RPBE//r2SCAN+rVV10 run on bare β-Si3N4(0001), reaction ZrCp(NMe2)3 → Zr(C5H5)(NMe2)2* + NMe2* (dissociative adsorption), 1.50 nm² cell (remark: r2SCAN+rVV10 missed its lab check on barriers) finished: activation energy Ea measured from the adsorbed state = 1.13 eV, ΔE‡ relative to separated reactants = -1.57 eV, backward energy barrier = 0.19 eV
rev-vdW-DF2//r2SCAN+rVV10 run on ScF3(100) surface at its five-coordinated site, ligand transfer F* + Sn(acac)2 → acac* + SnF(acac), which hands acac to a top Sc atom (originally bonded to 5 F), 1.62 nm² supercell (remark: r2SCAN+rVV10 missed its lab check on barriers; a higher saddle may lie on the way; a lower path may exist; the saddle covers only a later part of the step) finished: ΔE‡ relative to the initial state = 0.27 eV, energy of the transition state relative to the isolated reactants = -1.17 eV
RPBE//r2SCAN+rVV10 run on fluorinated m-HfO2(-111) with 18.3 F/nm², etch step HBr(g) → Br (on 1 Hf) + H (on 1 O), with the surface's Hf-F and Hf-F formed, and O-Hf and Hf-F parted (HBr splitting its H-Br bond, starting over Hf and O), 1.31 nm² supercell (remark: not checked against measurements; a higher saddle may lie on the way; the saddle covers only a later part of the step; the surface is metastable, as it has a lower form) finished: Ea from the adsorbed state = 1.20 eV, energy of the transition state relative to the isolated reactants = 1.46 eV, overall energy barrier (largest energy rise from any state to any later state) = 1.53 eV
HSE06-D3(BJ)//r2SCAN+rVV10 run on (100) silicon with a 2×1 dimer reconstruction and every dimer atom singly H-terminated, etch step (*O)(*Si)(*SiH)SiH + HCl(g) → (*O)(*SiH)SiHCl + *SiH (HCl breaking the Si-Si back bond; O inserted in one of its back bonds), cell area 1.18 nm² (remark: r2SCAN+rVV10 missed its lab check on barriers) finished: Ea (from the adsorbed state) = 1.74 eV
ωB97M-V//r2SCAN+rVV10 run on OH-covered wurtzite ZnO(0001) with 5.6 bridging OH groups per nm², reaction O-ZnMe* + H2O → O-Zn(OH)* + CH4 (co-reactant's ligand exchange; following O-H* + ZnMe2 → O-ZnMe* + CH4; the grafted Zn is bonded to one O and one OH of the surface), 1.08 nm² supercell (remark: r2SCAN+rVV10 missed its lab check on barriers; a lower path may exist; the barrier may be largely the molecule's release from another site; the polar slab has an unscreened field) finished: Ea from the adsorbed state = 1.43 eV, apparent activation energy (TS relative to the separated reactants) = 0.33 eV, Ea,rev (from adsorbed products) = 1.30 eV
RPBE//r2SCAN+rVV10 run on α-cristobalite SiO2(101) at a hydroxyl coverage of 4.9 nm⁻² (one OH per silanol Si), reaction O-Ge(OMe)3* + Se(SiMe3)2 → O-Ge(OMe)2(Se(SiMe3))* + SiMe3(OMe) (ligand swap with a co-reactant; following O-H* + Ge(OMe)4 → O-Ge(OMe)3* + MeOH; the grafted Ge is bonded to one O of the surface), cell area 1.63 nm² (remark: not checked against measurements) finished: activation energy Ea measured from the adsorbed state = 1.48 eV, ΔE‡ relative to separated reactants = 1.86 eV, activation barrier for the reverse reaction, starting from the adsorbed products = 2.00 eV, largest energy rise from any state to any later state along the reaction coordinate, including product desorption = 1.86 eV
rev-vdW-DF2 on r2SCAN+rVV10 geometries run on borophosphosilicate glass (BPSG) with 3 B and 2 P atoms per 14 Si atoms (Si28B6P4O75 cell), reaction B-O + CH3OH → B-OCH3 + H-O of one molecule with one B-O bond, typical-bond average, N = 3 (remark: barely checked against measurements; the glass is a bond-switching model; probably about 0.2 eV too low, to judge by coupled cluster on molecules; at some sites the attacked bond doesn't fully break; at some sites it includes the molecule's move from another atom, where it may react more easily) finished: ETS − E(lowest state of the molecule beside the bond) = 1.55 eV
HSE06-D3(BJ)//r2SCAN+rVV10 run on clean GaAs (110) facet, reaction PH2C(CH3)3(g) → PHC(CH3)3* + H* (dissociative adsorption; PHC(CH3)3 goes to the As atom and H to the Ga atom) at two top atoms that face each other across a trough (bare Ga and bare As), 1.35 nm² supercell (remark: r2SCAN+rVV10 missed its lab check on barriers; a higher saddle may lie on the way) finished: Ea from the adsorbed state = 1.31 eV, apparent activation energy (TS relative to the separated reactants) = -0.11 eV, activation energy for the back reaction = 0.33 eV
rev-vdW-DF2//r2SCAN+rVV10 run on Ge-capped Si(001)-(2×1) surface, otherwise clean, reaction CH2* → CH* + H* (decomposition of an adsorbed fragment; the group's H moves to a surface Ge atom that is two bonds from its site) bridging the two atoms of one dimer (Ge and Ge), cell area 2.36 nm² (remark: r2SCAN+rVV10 missed its lab check on barriers) finished: activation energy = 2.54 eV, backward energy barrier = 1.28 eV
HSE06-D3(BJ)//r2SCAN+rVV10 run on Ge(110), with one H on each top Ge atom, etch step (*Ge)(*GeH)2Ge• + CH3Cl(g) → (*Ge)(*GeH)2GeCl + CH3(g) (the dangling bond taking Cl from CH3Cl), 1.36 nm² cell (remark: this method missed its lab check on barriers; semilocal DFT tends to lower or remove radicals' barriers) finished: Ea (from the adsorbed state) = 0.56 eV, E(TS) − E(separated reactants) = 0.30 eV, Ea,rev (from adsorbed products) = 0.52 eV, overall activation barrier including desorption (largest uphill energy difference from any state to a later one) = 0.56 eV
r2SCAN+rVV10 run on bare InAs(001)-β2(2×4), reaction AsH2C(CH3)3(g) → AsHC(CH3)3* + H* (dissociative adsorption) at the two atoms of one dimer (bare As and bare As), at a top dimer, A_cell = 2.96 nm² (remark: this method missed its lab check on barriers; the adsorbed state is at another site) finished: Ea from the adsorbed state = 1.47 eV
r2SCAN on r2SCAN+rVV10 geometries run on glassy ZrSiO4, reaction Si-O + H2 → Si-H + H-O of one molecule with one Si-O bond, for cleavage of one typical Si–O bond of length 1.65 Å, Si center bound to 4 O, departing O bound to 1 Si and 2 Zr, angles at O of 98° and 139° to the bond (remark: barely checked against measurements; a learned potential made the glass; probably about 0.2 eV too low, to judge by coupled cluster on molecules; the search is unsure in glasses with a metal; includes the molecule's move from another atom, where it may react more easily; the attacked bond doesn't fully break) finished: ETS − E(lowest state of the molecule beside the bond) = 2.40 eV